First-principles data

Within DFT (PBEsol), P substituting for O (next to 5 Li and 1 Nb) in Li3NbO4 (I-43m) (1 in 16) is found to have a total spin magnetic moment of the cell of 1 μ_B and a maximum site-projected spin moment of 0.424 μ_B.
HgGa4Sb4Te (Cm) was studied in r2SCAN meta-GGA, where its unit-cell parameter a equals 7.571 Å, its b-axis length equals 4.395 Å, its unit-cell edge length c equals 18.22 Å, its ρ equals 6.051 g/cm3, its mean NN distance equals 2.659 Å and its average distance between Ga and its 4 nearest neighbours equals 2.666 Å.
Within HSE06 hybrid DFT, a (110) thin film of VNi₅ (about 9 Å thick ({311} on the underlying cubic axes), with Cu for the outermost Ni) is found to have a vacuum work function of 4.45 eV.
Within DFT (PBEsol), a neutral O vacancy (site 3 of 3) in Ba2LaNbO6 (P21/c) (40-atom cell) (remark: doubtful: the moment doesn't fit the electron count, so bands are partly filled on this k-mesh) is found to have a total spin magnetic moment of the cell of 0.997 μ_B and a maximum site-projected spin moment of 0.084 μ_B.
Within r2SCAN meta-GGA, a (100) thin film of Zr₃Ga₃Al (about 10 Å thick (on the ordered crystal's own axes), with Ge for the outermost Al) is found to have a vacuum work function of 3.66 eV.
V₃SiC (Pnma) was studied in vdW-DF3-opt2 (remark: doubtful: it includes the strain energy of another functional's geometry), where its ΔH_f equals -0.63 eV atom⁻¹.
InSn₂ (I4/mmm) was studied in r2SCAN meta-GGA (remark: doubtful), where its mean carrier speed at the Fermi energy equals 11.22 10⁵ m/s.
Within DFT (PBEsol), a neutral He interstitial in Ti2Pd3Ag (P4/mmm) (24-atom cell) is found to have a largest displacement of a host atom of 0.123 Å.
A neutral O interstitial (Oᵢ) in ordered InAs₀.₄Sb₀.₆ (C2/m) (30-atom cell) was studied in DFT (PBEsol), where its largest displacement of a host atom equals 0.885 Å.
Ni₂AgSn₄ (C2/m) was studied in HISS, where its average volume per atom equals 19.5 Å3/atom.
ordered Mg₀.₂₅Cd₀.₅Hg₀.₂₅S (P3m1) was studied in DFT (PBEsol), where its calculated largest E_g near the Fermi energy equals 0.729 eV and its calculated energy gap between occupied and unoccupied states equals 0.729 eV.
Within DFT (PBEsol), the (0001) surface of Pt4B (R-3m) (10.5 Å film) is found to have a vacuum work function of 5.53 eV.
The (110) face of AgAlO₂ (I4̄2d) (10.5 Å film) was studied in r2SCAN+D3(BJ) (remark: doubtful: it includes the strain energy of another functional's geometry), where its surface energy per unit area equals 1.74 J/m2.
Within MEAM (force field), NiCu₈ (I4/mmm) (remark: without LO-TO splitting) is found to have a highest optical phonon frequency at Γ of 236 cm⁻¹.
Sr₂Ca₂La₄In₇Sn (Cm) (middle pair) was studied in GAM, where its density of states N(E) averaged over approximately E_F ± 0.4 eV equals 0.856 states/eV per atom.
Within DFT-LDA, Ca3As2P (P-62m) is found to have a density of states N(E) averaged over approximately E_F ± 0.4 eV of 0.099 states/eV per atom.